Simulation summary

| Compound | Space group | Theory | Calculated band gap [eV] |
|---|---|---|---|
| ScAlO3 | R-3 | HSE | 6.37 |
| strontium antimonide SrSb2 | P21/m | HSE06 with spin-orbit coupling | 0.13 |
| Ge2B2O7 | C2 | HSE | 6.41 |
| Bi2GeSe5 | Cmc21 | r2SCAN+rVV10 | 0.42 |
| MgHfIrAl | F-43m | HSE | 1.53 |
| K2SiB6As | R-3m | HSE | 2.16 |
| ordered In0.5Al0.5BO3 | R-3 | evGW0 | 7.42 |
| calcium magnesium telluride CaMg3Te4 | R-3m | HSE | 1.52 |